rev-vdW-DF2 predicts that the band of the Si-O stretch of OH bonded to Si (mixed with the bend of OH bonded to Si; the lower in wavenumber of 2 such; one mode per cell) at the reacting site after the step O-H* + MoCl5 → O-MoCl4* + HCl on (101) surface of α-cristobalite SiO2 with 4.9 Q³ silanols/nm² (cell covering 1.6 square nanometres) (remark: the product may have lower forms) has an average length of the stretching bonds of 1.638 angstrom.
DFT-PBEsol predicts that the band of the Ga-O stretch of O bonded to Ga and W (one mode per cell) at the reacting site before the step O-H* + O-WF5* → (O)2WF4* + HF (earlier: WF6 binds at O-H and loses F as HF) on amorphous InGaZnO4 with 6.9 OH per nm² (1.2 nm² cell) (remark: one small patch, and a learned potential made the glass) has an average length of the stretching bonds of 1.895 angstrom.
DFT-PBEsol gives the band of the N-H stretch of hydrogen-bonded NH2 bonded to Hf and Si (one mode per cell) at the reacting site after the step N-H* + HfI4 → N-HfI3* + HI on (0001) surface of β-Si3N4 bearing 6.0 NH2 and 6.0 NH per square nanometer (cell covering 1.5 square nanometres) (remark: the product may have lower forms) an average length of the stretching bonds of 1.054 angstrom.
r²SCAN+rVV10 predicts that the band of the Si-O stretch of OH bonded to Si (the higher in wavenumber of 2 such; one mode per cell) on 4H-SiC(0001), with one OH on each top Si atom (1.0 nm² cell) (remark: an idealized termination) has an average length of the stretching bonds of 1.654 angstrom and a bond-parallel Cartesian force constant k_∥ between the two bonded atoms of 23.5 eV/Å².
r²SCAN+rVV10 gives the band of the Hf-O stretch of O bonded to Hf and Ta (mixed with the antisymmetric Hf-O stretch of O bonded to three Hf and Ta; one mode per cell) at the reacting site after the step O-H* + TaCl5 → O-TaCl4* + HCl on hydroxylated (-111) surface of monoclinic HfO2 with 2.3 terminal OH/nm² and 2.3 bridging OH/nm² (cell covering 1.3 square nanometres) (remark: the product may have lower forms) an average length of the stretching bonds of 2.110 angstrom, a bond-parallel Cartesian force constant k_∥ between the two bonded atoms of 5.7 eV/Å² and a share of the assigned vibration in the band of 46 %.
DFT-PBEsol predicts that the band of the symmetric C-H stretch of CH3 bonded to Ir (one mode per cell) at the reacting site after the step Pt(MeCp)Me3 → Pt(MeCp)Me2* + Me* on bare Ir(111) (1.0 nm² cell) (remark: other bonds also changed, which the equation doesn't show; the product may have lower forms) has an average length of the stretching bonds of 1.103 angstrom.
r²SCAN+rVV10 predicts that the band of the symmetric Si-H stretch of SiH3 bonded to Ge (one mode per cell) at the reacting site after the step SiH3CH3(g) → SiH3* + CH3* (at the two atoms of one dimer (bare Si and bare Ge)) on Si(001)-2×1 with adsorbed H on all spectator sites (cell covering 2.4 square nanometres) (remark: the product may have lower forms) has an average length of the stretching bonds of 1.485 angstrom and a bond-parallel Cartesian force constant k_∥ between the two bonded atoms of 16.6 eV/Å².
DFT-PBEsol predicts that the band of the antisymmetric Ga-N stretch of N bonded to three Ga and Si (mixed with the Ga-N stretch of N bonded to two C and Ga; the lower in wavenumber of 2 such; one mode per cell) at the reacting site after the step SiMe3(NMe2) → SiMe3* + NMe2* on bare GaN(10-10) (1.0 nm² cell) (remark: the product may have lower forms) has an average length of the stretching bonds of 2.005 angstrom.
rev-vdW-DF2 gives the band of the symmetric W-O stretch of O bonded to Mo and two W (mixed with the Mo-O stretch of O bonded to Mo and two W; one mode per cell) at the reacting site after the step MoO2Cl2 → MoO2Cl* + Cl* on uncovered (110) face of tungsten (cell covering 1.1 square nanometres) (remark: the product may have lower forms) an average length of the stretching bonds of 2.085 angstrom.